First-principles data

Formula	Symmetry	System	Method	Remark	VBM depth below vacuum [eV]	lab value
InSbSTe2	R3m	sheet, 1 layer	PBE+D3(BJ)	doubtful	5.3	-
(100) Al4N3F3 surface	C2	16.2 Å film	DFT (PBEsol)	-	4.8	-
1T-hafnium disulphide	-	freestanding sheet, 3 layers	HSE06@PBE	-	6.9	-
monoclinic germanium arsenide	-	freestanding sheet, 2 layers	DFT-LDA	-	5.1	-
(11-20) ZnBe3S2Se2 surface	R3m	9.0 Å film	DFT (PBEsol)	-	5.8	-
SnGeH	-	freestanding sheet	PBE+SOC	-	4.4	-
(10-10) wurtzite aluminum antimonide surface	-	3.8 Å film	DFT (PBEsol)	-	5.2	AlSb (F-43m): ionisation energy 5.2 eV
(001) orthorhombic perovskite strontium zirconium oxide surface	Pnma	11.5 Å film	DFT (PBE)	-	5.4	-
In2PAs	I-42d	(110) surface, 6.3 Å film	PBE+D3(BJ)	-	5.0	-
(010) GaIn2P2As surface	Imm2	8.3 Å film	HSE06+D3(BJ)	-	5.4	-
C	R-3	(10-11) surface, 10.2 Å film, hydrogen-capped	DFT (PBE)	-	4.1	-
(11-20) CuAgBr2 surface	R3m	8.4 Å film	DFT (PBE)	-	5.2	-